DFT results

| formula | system | theory | remark | result |
|---|---|---|---|---|
| freestanding ZrO$_{2}$ thin film with (111) surfaces and 5 cation layers derived from the cubic P-43m structure | at +1.5% biaxial strain, bare, held to its symmetry | LDA on r2SCAN+rVV10 geometries | not checked against measurements; keeps its phase only while its symmetry is held | specific surface energy (mean of both faces, relative to the equally strained crystal) 1.5 J/m^2; energy relative to the unstrained bulk monoclinic (P21/c) phase 523.5 meV per cation; magnitude of the vacuum-level offset between the two faces 0.08 eV |
| isolated slab with 12 metal-atom layers built from bulk ferroelectric Pca21 HfO$_{2}$ in the (101) orientation | polarized along c, with OH⁻ and H⁺ bound to the positive and negative surfaces respectively, each at a coverage of 1 per 36 Å² | r2SCAN+rVV10 | not checked against measurements | specific surface energy (mean of both faces, relative to the crystal and free H2O at 0 K) 1.6 J/m^2; E$_{form}$ from bulk monoclinic P21/c and free molecular H$_{2}$O at 0 K 338.8 meV per cation; ΔE$_{bulk}$ of the parent phase relative to the m-phase (P21/c) 44.8 meV per cation; reaction energy relative to the bare film per pair of charges added to the surfaces, with uptake of H$_{2}$O (negative if favorable) -4.387 eV |
| freestanding (100)-oriented tetragonal Hf$_{0.5}$Zr$_{0.5}$O$_{2}$ (P42/nmc) thin film with a thickness of 8 cation layers | Miller indices referred to a 3.6 × 3.6 × 5.2 Å cell, alternating Hf and Zr planes, 2 H$_{2}$O adsorbed per 37 Å² cell on each surface | r2SCAN+rVV10 | this method missed its lab check | specific surface energy (mean of both faces, relative to the crystal and free H2O at 0 K) 0.3 J/m^2 |